* In2Al2As2PSb (Cm): r2SCAN formation energy referenced to the Cm phases of In2Al2P3Sb and In2Al2As3Sb 1.399 meV atom⁻¹
* In4Al4As5PSb2 (P1): HSE06 formation energy referenced to the Cm phases of In2Al2P3Sb and In2Al2As3Sb 1.196 meV atom⁻¹, hole conductivity effective mass (directional harmonic mean) 0.186 m_0